r²SCAN on r²SCAN+rVV10 geometries gives a surface Al atom (bonded to 5 O, and to O of the adsorbate; 1.8 Å below the adsorbate-free surface's top heavy atom) beside intact adsorbed Hf(OMe)4 on amorphous Al2O3 with 7.2 OH per nm² (coverage 0.90 per nm²) (remark: one small patch, and a learned potential made the glass; the surface is metastable, as it has a lower form; partly dissociated, with a bond stretched by over 18%; a bond of the surface opens) a Bader charge of Al (ground state) of 2.51 e and a Bader charge of Al (with the core hole, counting its charge) of 2.95 e.